a-Si₂₅As₃₂Te₄₃ (at.%) | r²SCAN (remark: a learned potential made the glass) | static dielectric constant: 14.804
a-MgO–Al₂O₃–HfO₂ (47.9 mol% MgO, 22.7 mol% Al₂O₃, 29.4 mol% HfO₂) | r2SCAN+rVV10 (remark: a learned potential made the glass; this method failed its lab check; its conductivities tend to be low) | κ_AF(100 K): 0.425 W m⁻¹ K⁻¹ | κ_AF(150 K): 0.656 W m⁻¹ K⁻¹ | κ_AF(200 K): 0.832 W m⁻¹ K⁻¹ | κ_AF(250 K): 0.959 W m⁻¹ K⁻¹ | κ_AF(400 K): 1.17 W m⁻¹ K⁻¹ | κ_AF(500 K): 1.23 W m⁻¹ K⁻¹